Computed values

In6Sc5Ti (Immm, no. 71) by HSE06 (remark: doubtful: it includes the strain energy of another functional's geometry) → E_f -0.51 eV atom⁻¹
BiTi2 (I4/mmm, no. 139) by r2SCAN → E_f -0.21 eV atom⁻¹
BaCl2H (P2/m, no. 10) by PET-MAD-S 1.6 (machine-learned potential) → E_f -2.21 eV atom⁻¹
FrInO2 (I-42d, no. 122) by vdW-DF-cx (remark: doubtful: it includes the strain energy of another functional's geometry) → E_f -1.55 eV atom⁻¹
Nb4RhTi4 (I4/mmm, no. 139) by r2SCAN+D3(BJ) → E_f -0.20 eV atom⁻¹
Al2CoCu7 (Pm, no. 6) by PET-OMat-S (machine-learned potential) → E_f -0.01 eV atom⁻¹
IrTiV2 (Ama2, no. 40) by PBEsol → E_f -0.53 eV atom⁻¹
BrCl3O4Pb4Sr2 (P1, no. 1) by r2SCAN+rVV10 → E_f -1.94 eV atom⁻¹
GeLaNi2Sb (P4/nmm, no. 129) by HSE06 (remark: doubtful: it includes the strain energy of another functional's geometry) → E_f -0.83 eV atom⁻¹
HfS2Se2Ta (C2/m, no. 12), two-dimensional (2D) nanosheet, 1 monolayer by MS0 (remark: doubtful: it includes the strain energy of another functional's geometry) → E_f -1.13 eV atom⁻¹
AsAuHLa (P3m1, no. 156) by PBEsol+D3(BJ) (remark: doubtful: it includes the strain energy of another functional's geometry) → E_f -0.85 eV atom⁻¹
Al4As5In4PSb2 (P1, no. 1) by SevenNet-l3i5+D3(BJ) (machine-learned potential) → E_f -0.25 eV atom⁻¹
Al8Ga4La2PdPt (I4/mmm, no. 139) by r2SCAN → E_f -0.73 eV atom⁻¹
AsHf4PSb2 (P-3m1, no. 164) by PET-OMAD-S (machine-learned potential) → E_f -0.95 eV atom⁻¹
V2MoSi (Ama2) by r2SCAN → E_f -0.52 eV atom⁻¹
Nb2PtS4Se2 (C2/m, no. 12) by HSE06+D3(BJ) → E_f -0.98 eV atom⁻¹
Br2Cl2Cs2I2Sn (Fmmm, no. 69) by PBEsol → E_f -1.37 eV atom⁻¹
CoFeTiV (F-43m, no. 216) by SevenNet-0 (machine-learned potential) → E_f -0.30 eV atom⁻¹
Ag3Au2Pd5Sn2 (Cm, no. 8) by MS-PBEl (remark: doubtful: it includes the strain energy of another functional's geometry) → E_f -0.21 eV atom⁻¹
Ga3Pd2RhY3 (P-62m, no. 189) by optPBE-vdW → E_f -0.89 eV atom⁻¹
CoMnNi8Pt4 (P-1, no. 2) by HSE06 (remark: doubtful: it includes the strain energy of another functional's geometry) → E_f -0.27 eV atom⁻¹
FeGaHfRu (F-43m, no. 216) by SevenNet-l3i5 (machine-learned potential) → E_f -0.45 eV atom⁻¹
AgLa2Sc (P4mm, no. 99) by r2SCAN → E_f -0.09 eV atom⁻¹
Cu2LaO4 (I41/a, no. 88) by optPBE-vdW (remark: doubtful: it includes the strain energy of another functional's geometry) → E_f -1.85 eV atom⁻¹